{"formula": "CsF4IO2", "sg": "P-1", "case": "ion: F, by: vacancy, directions: 1", "xc": "a learned potential (on structures that it relaxed and DFT didn't)", "migration barrier for F by vacancies, by a learned potential [eV]": 0.51}
{"formula": "NaLaHg2F8", "sg": "I422", "case": "ion: F, by: vacancy", "xc": "the learned potential PET-MAD (on structures that it relaxed and DFT didn't)", "migration barrier for F by vacancies, by a learned potential [eV]": 0.17, "migration barrier for F by vacancies in all three directions, by a learned potential [eV]": 0.31}
{"formula": "BiCsF6Rb2", "sg": "R3", "case": "ion: F, by: vacancy, directions: 1", "xc": "a learned potential (on structures that it relaxed and DFT didn't)", "migration barrier for F by vacancies, by a learned potential [eV]": 0.31}
{"formula": "F6LuY", "sg": "P2_1/m", "case": "ion: F, by: vacancy", "xc": "the learned potential PET-MAD (on structures that it relaxed and DFT didn't)", "migration barrier for F by vacancies, by a learned potential [eV]": 0.16, "migration barrier for F by vacancies in all three directions, by a learned potential [eV]": 0.36}
{"formula": "F4InNa", "sg": "I4_1/amd", "case": "ion: F, by: vacancy", "xc": "the learned potential PET-MAD (on structures that it relaxed and DFT didn't)", "migration barrier for F by vacancies, by a learned potential [eV]": 0.03, "migration barrier for F by vacancies in all three directions, by a learned potential [eV]": 0.11}